Computed values

GAM predicts that Sc4InN5 in I4/m has a directional harmonic mean hole mass ⟨1/m_h*⟩⁻¹ of 0.428 m_0.
r²SCAN predicts that tetragonal ordered Mg₀.₅Cd₀.₂₅Zn₀.₂₅Te in I4̄ has a directional harmonic mean hole mass ⟨1/m_h*⟩⁻¹ of 0.347 m_0.
GAM predicts that trigonal ordered ZnSe₀.₅Te₀.₅ in P3m1 has a directional harmonic mean hole mass ⟨1/m_h*⟩⁻¹ of 0.239 m_0, a Hill shear modulus of 22.26 GPa, an aggregate Young's modulus Y (VRH) of 56.22 GPa, a C11 of 70.57 GPa and a C12 of 27.35 GPa.
PBEsol gives rhombohedral As2 B5 P2 Sb1 in R3m (remark: doubtful: the gap is so narrow that the bands may be inverted) a directional harmonic mean hole mass ⟨1/m_h*⟩⁻¹ of 0.298 m_0.